Simulation summary

According to r2SCAN+rVV10, Ga₂GeSe(112) (P4̄m2) has an ionization potential of 5.10 eV.
According to r2SCAN+rVV10, for the best-conducting or the mean polarisation, DyNi2In (Pmma) (remark: above a zero of ε1 at 7.07 eV that is too damped to count) has an energy of the lowest plasmon for the best-conducting or the mean polarisation of 12.88 eV.